Computed values

HSE06 predicts that the •Si≡O3 defect near the SiO2/Si(110) interface (4.3 Å into the amorphous SiO2 from interface 2, total charge 0, reaction: Si-H + HCl → Si-Cl + H2) (remark: one path at one site in one model; the reactants have a lower arrangement; not checked against measurements) has an energy of the initial state relative to the neutral passivated site alone and HCl in the gas of 1.27 eV.